Simulation summary

Calculations on K3Ti2Cl9 (Cmc21) with HSE06 yield a calculated electronic band gap of 2.46 eV.

With HSE06, we obtain for C$_{14}$H$_{15}$N$_3$O$_5$S$_2$ (No. 1) a calculated electronic band gap of 2.92 eV.

With r2SCAN, we obtain for Ca$_2$CoSn$_8$ (No. 123) a calculated electronic band gap of 0.00 eV.

Calculations on C$_{14}$H$_{14}$BrNO$_5$ (No. 4) with HSE06 yield a calculated electronic band gap of 2.92 eV.

Calculations on HfRuB4 (Cmmm) with r2SCAN yield a calculated electronic band gap of 0.00 eV.

Calculations on CuS3Br (Pmna) with r2SCAN yield a calculated electronic band gap of 1.52 eV.

Calculations on GdOsIrSi$_2$ (No. 119) with HSE06 yield a calculated electronic band gap of 0.00 eV.

With HSE06, we obtain for Ba$_2$PbB$_6$O$_{12}$ (No. 167) a calculated electronic band gap of 5.42 eV.

With r2SCAN, we obtain for SrYPt2 (P4/mmm) a calculated electronic band gap of 0.00 eV.

Calculations on YZr$_2$Cu$_4$Ge$_4$ (No. 71) with r2SCAN yield a calculated electronic band gap of 0.00 eV.

With r2SCAN, we obtain for Sc3Ag3Ge2Si (P-62m) a calculated electronic band gap of 0.00 eV.

With HSE06, we obtain for Rb$_2$KV$_2$F$_7$ (No. 139) a calculated electronic band gap of 3.40 eV.

With HSE06, we obtain for Mn$_4$SnSe$_8$ (No. 166) a calculated electronic band gap of 0.00 eV.

Calculations on YPaSe$_4$ (No. 12) with r²SCAN+rVV10 yield a calculated electronic band gap of 1.20 eV.

With r²SCAN+U+rVV10, we obtain for MnFe$_2$Br$_8$ (No. 12) a calculated electronic band gap of 1.88 eV.

Calculations on Au$_9$ZnIn$_2$ (No. 2) with r2SCAN yield a calculated electronic band gap of 0.00 eV.

Calculations on BiInF$_6$ (No. 148) with HSE06 yield a calculated electronic band gap of 5.74 eV.

With HSE06, we obtain for Mn$_2$(PO$_4$)$_3$ (No. 148) a calculated electronic band gap of 0.27 eV.

With r2SCAN, we obtain for La4RuAu3 (P4/mmm) a calculated electronic band gap of 0.00 eV.

Calculations on Cu$_4$NiS$_4$ (No. 121) with HSE06 yield a calculated electronic band gap of 0.00 eV.

With HSE06, we obtain for Ca$_2$TeBr$_2$ (No. 164) a calculated electronic band gap of 3.39 eV.

With HSE06, we obtain for K$_3$TlBr$_4$ (No. 139) a calculated electronic band gap of 3.97 eV.

Calculations on SrYZn$_2$Ga$_2$ (No. 164) with r2SCAN yield a calculated electronic band gap of 0.00 eV.

Calculations on CsCdAlF$_6$ (No. 74) with HSE06 yield a calculated electronic band gap of 6.82 eV.